Calculated properties

Task: estimate the r²SCAN result for Rb2CuCl3 (space group Pnma).
Answer: net magnetic moment 0.00 μB per atom

Task: estimate the r²SCAN result for the OsSiTe (0 0 1) surface (space group P2_1/c).
Answer: surface energy 1.20 J/m²

Task: estimate the HSE result for Hf3ZrO8 (space group P-1).
Answer: calculated least direct gap 5.58 eV and calculated band gap with spin-orbit coupling 5.51 eV

Q: What does r²SCAN give for Pb2ZrO4 (space group P4_2/mbc)?
A: The mean surface energy of the equilibrium shape is 0.47 J/m², the share of the equilibrium shape on its main form of face is 35 %, the flatness of the equilibrium shape is 1, the elongation of the equilibrium shape is 2.4, the sphericity of the equilibrium shape is 0.85 and the formation energy of a 5 nm particle is -2.217 eV per atom.

Task: estimate the r²SCAN result for interstitial He in Y3IrPd3 (space group R-3) (remark: in a cell of 14 atoms).
Answer: binding energy of one added He atom -1.95 eV and volume that one added He atom takes up 7.3 Å³

Task: estimate the r²SCAN result for K2HgCd2Te4 (space group Ibam).
Answer: net magnetic moment 0.00 μB per atom

Task: estimate the r²SCAN result for ReGaSi (space group I4mm).
Answer: formation energy -0.27 eV per atom

Q: What does r²SCAN give for lanthanum dialuminide (space group I4_1/amd)?
A: The volume is 25.7 Å³ per atom.